Simulation summary

H/Cu(100), 1.7 H/nm², most stable site
functional: rev-vdW-DF2
maximum host-atom displacement Δr_max: 0.06 Å
energy cost of distorting the host lattice: 0.04 eV

interstitial O atom beneath the IrSi(011) surface with Si termination, axes b < a < c, 1.3 O atoms/nm², most stable site 2.15 to 4.3 Å deep
functional: rev-vdW-DF2
remark: a whole plane shifted sideways, so it may depend on the slab's size
maximum host-atom displacement Δr_max: 0.54 Å
energy cost of distorting the host lattice: 1.24 eV

atomic B on the Ru/Si-terminated CsCl-type RuSi(110) surface, 1.4 B/nm², most stable site
functional: rev-vdW-DF2
maximum host-atom displacement Δr_max: 0.53 Å
energy cost of distorting the host lattice: 0.87 eV

subsurface interstitial S under the Al(111) surface, 2.0 S atoms/nm², most stable site 2.15 to 4.3 Å deep
functional: rev-vdW-DF2
remark: a host atom moved far off its site
maximum host-atom displacement Δr_max: 1.26 Å
energy cost of distorting the host lattice: 2.64 eV

subsurface interstitial O under the Co/Si-terminated CoSi(100) surface, 1.3 O atoms/nm², most stable site up to 2.15 Å deep
functional: rev-vdW-DF2
maximum host-atom displacement Δr_max: 0.60 Å
energy cost of distorting the host lattice: 1.49 eV

subsurface interstitial N under the Si-terminated hexagonal MoSi2(10-11) surface, N coverage of 1.4 atoms/nm², most favorable site 2.15 to 4.3 Å beneath the surface
functional: rev-vdW-DF2
maximum host-atom displacement Δr_max: 0.65 Å
energy cost of distorting the host lattice: 1.63 eV

subsurface interstitial P under the Ni/Si-terminated NiSi(111) surface, axes b < a < c, 1.3 P atoms/nm², most stable site up to 2.15 Å deep
functional: rev-vdW-DF2
remark: metastable, as a structure with a displaced host atom lies over 1 eV lower
maximum host-atom displacement Δr_max: 1.03 Å
energy cost of distorting the host lattice: 2.58 eV

H in-diffusion saddle point at the (111)-oriented Rh surface, between the most favorable on-surface site and the most favorable site in the first 2.15 Å below the surface, 1.8 H atoms/nm²
functional: rev-vdW-DF2
maximum host-atom displacement Δr_max: 0.14 Å
energy cost of distorting the host lattice: 0.24 eV

the transition state for diffusion of O into the Al/Ir-terminated IrAl(110) surface, the most weakly bound atom of an adsorbed layer of 9.8 O atoms/nm² (5 per cell), with the others left on the surface, between its most stable site on the surface and that up to 2.15 Å deep
functional: rev-vdW-DF2
remark: the saddle leads to a state with another adatom moved
maximum displacement of a substrate atom due to all O atoms in the supercell: 1.26 Å
total host strain energy E_strain from all O atoms in the cell: 3.97 eV

interstitial C atom beneath the NbSi2(10-12) surface with Si termination, C coverage of 1.0 atoms/nm², most favorable site 2.15 to 4.3 Å beneath the surface
functional: rev-vdW-DF2
maximum host-atom displacement Δr_max: 0.34 Å
energy cost of distorting the host lattice: 1.27 eV

H_ad on NiSi2(111) (Si termination), 5 H* per cell, areal density 9.8 nm⁻², weakest-binding H at its minimum-energy site, other H* staying adsorbed
functional: rev-vdW-DF2
maximum displacement of a substrate atom due to all H atoms in the supercell: 0.19 Å
total host strain energy E_strain from all H atoms in the cell: 0.34 eV

subsurface interstitial H under the Mo(110) surface, 1.8 H atoms/nm², most stable site 2.15 to 4.3 Å deep
functional: rev-vdW-DF2
maximum host-atom displacement Δr_max: 0.11 Å
energy cost of distorting the host lattice: 0.21 eV

interstitial H atom beneath the ScSi(010) surface with Sc termination, axes c < a < b, 1.7 H atoms/nm², most stable site up to 2.15 Å deep
functional: rev-vdW-DF2
maximum host-atom displacement Δr_max: 0.10 Å
energy cost of distorting the host lattice: 0.08 eV

F adsorbed on Al/Ni-terminated NiAl(110), 1.4 F/nm², most stable site
functional: rev-vdW-DF2
remark: has an imaginary mode, so a lower structure may lie near
maximum host-atom displacement Δr_max: 0.24 Å
energy cost of distorting the host lattice: 0.16 eV

TS for inward diffusion of N at Al-terminated RuAl(100), weakest-bound atom of a 9.8 atoms/nm² N adlayer (7 per supercell), between its preferred adsorption site and its preferred subsurface site in the top 2.15 Å, others still adsorbed
functional: rev-vdW-DF2
maximum displacement of a substrate atom due to all N atoms in the supercell: 0.54 Å
total host strain energy E_strain from all N atoms in the cell: 5.61 eV

S incorporated interstitially just under the mixed Al–Sc termination of Al3Sc(111), S: 1.1 at./nm², strongest-binding site ≤ 2.15 Å deep
functional: rev-vdW-DF2
remark: metastable, as a structure with a displaced host atom lies over 1 eV lower
maximum host-atom displacement Δr_max: 0.83 Å
energy cost of distorting the host lattice: 1.48 eV

B at a subsurface interstitial site of Ru(0001), B coverage of 1.7 atoms/nm², most favorable site 2.15 to 4.3 Å beneath the surface
functional: rev-vdW-DF2
maximum host-atom displacement Δr_max: 0.15 Å
energy cost of distorting the host lattice: 0.98 eV

atomic H on the Si-terminated MnP-type RhSi(011) surface, axes b < a < c, 1.3 H atoms/nm², most stable site
functional: rev-vdW-DF2
maximum host-atom displacement Δr_max: 0.12 Å
energy cost of distorting the host lattice: 0.12 eV

subsurface N_i in CuAl2(001) (θ phase, Al termination), least strongly bound atom of the N adlayer (9.6 nm⁻², 7 per cell), lowest-energy site at a depth of up to 2.15 Å, other adatoms remaining on the surface
functional: rev-vdW-DF2
remark: the layer reconstructs the surface, and other reconstructions may be lower; a whole plane shifted sideways, so it may depend on the slab's size; metastable, as a structure with another adatom moved lies lower
maximum displacement of a substrate atom due to all N atoms in the supercell: 1.59 Å
total host strain energy E_strain from all N atoms in the cell: 3.57 eV

interstitial C atom beneath the TaSi2(10-12) surface with Si termination, C: 1.0 at./nm², strongest-binding site ≤ 2.15 Å deep
functional: rev-vdW-DF2
maximum host-atom displacement Δr_max: 0.92 Å
energy cost of distorting the host lattice: 0.96 eV

B at a subsurface interstitial site of Ta(110), B coverage of 1.6 atoms/nm², most favorable site 2.15 to 4.3 Å beneath the surface
functional: rev-vdW-DF2
maximum host-atom displacement Δr_max: 0.56 Å
energy cost of distorting the host lattice: 1.35 eV

the transition state for diffusion of C into the Nb(110) surface, 1.6 C atoms/nm², between its most stable site up to 2.15 Å deep and that 2.15 to 4.3 Å deep
functional: rev-vdW-DF2
maximum host-atom displacement Δr_max: 0.32 Å
energy cost of distorting the host lattice: 1.05 eV

the transition state for diffusion of O into the Al/Co-terminated CoAl(110) surface, the most weakly bound atom of an adsorbed layer of 10.3 O atoms/nm² (7 per cell), with the others left on the surface, between its most stable site on the surface and that up to 2.15 Å deep
functional: rev-vdW-DF2
remark: magnetic, but relaxed without spin
maximum displacement of a substrate atom due to all O atoms in the supercell: 0.99 Å
total host strain energy E_strain from all O atoms in the cell: 4.45 eV

F_ad on Mo3Si(110) (Si termination), 1.5 F/nm², most stable site
functional: rev-vdW-DF2
maximum host-atom displacement Δr_max: 0.17 Å
energy cost of distorting the host lattice: 0.12 eV